Calculated properties

compound; system; functional; remark; thermodynamic charge transition level ε(0/-1) referenced to the Si0.75Ge0.25 valence band maximum [eV]
In on Si's site near the interface of pseudomorphic Si0.75Ge0.25 on Si(001); 2.0 Å into the Si from interface 1, at a site bonded to 4 Si; TASK; "one site in one model; one charge is only metastable; the same calculation in HSE06 missed its lab check"; -0.16